| Compound | Case | Theory | Remark | Total ionization cross section at an incident electron energy of 12 eV [Å²] | Total ionization cross section at an incident electron energy of 15 eV [Å²] | Total ionization cross section at an incident electron energy of 20 eV [Å²] | Total ionization cross section at an incident electron energy of 30 eV [Å²] | Total ionization cross section at an incident electron energy of 50 eV [Å²] | Total ionization cross section at an incident electron energy of 70 eV [Å²] |
|---|---|---|---|---|---|---|---|---|---|
| gaseous OSiMe3 | name: trimethylsiloxyl radical | binary-encounter-Bethe (BEB) theory on G0W0 levels//ωB97X-D3(BJ) | not checked against measurements | 0.173 | 1.24 | 4.56 | 9.30 | 13.2 | 14.0 |
| gaseous GeO | name: germanium monoxide | binary-encounter-Bethe (BEB) theory on G0W0 levels//ωB97X-D3(BJ) | not checked against measurements | 0.177 | 0.906 | 2.10 | 3.63 | 4.83 | 5.08 |